DFT results

Task: estimate the GGA-PBEsol result for Ru2IrSi3 in P4/mmm.
Answer: bulk modulus 274 GPa

Task: estimate the rigid-ion Morse (force field) result for Ba2SrO3 in P-3m1, trigonal.
Answer: bulk modulus 63 GPa

Q: What does GGA-PBEsol give for Sc2AgGa3 in Pmm2, orthorhombic?
A: The bulk modulus is 94 GPa.

Task: estimate the GGA-PBEsol result for AgScGeS4 in I-4, tetragonal.
Answer: bulk modulus 29 GPa

Q: What does GGA-PBEsol give for Mg3Zn2O5 in R-3m?
A: The bulk modulus is 168 GPa.

Q: What does PET-MAD-S 1.6 (machine-learned potential) give for BaHgSbH in P4/nmm, tetragonal?
A: The bulk modulus is 33 GPa.

Task: estimate the GGA-PBEsol result for Hf4InC2As in P-6m2.
Answer: bulk modulus 153 GPa

Task: estimate the MACE-MPA-0 (machine-learned potential) result for YBiO4 in I41/amd, tetragonal (remark: doubtful: the cell is unstable against strain in DFT).
Answer: bulk modulus 98 GPa